DFT results

optB88-vdW//rev-vdW-DF2 predicts that the OH(a) → H(a) + O(a) dissociation step on the Pt(111) facet (remark: the same calculation in rev-vdW-DF2 missed its lab check) has an energy barrier for the surface reaction from the adsorbed initial state of 1.01 eV.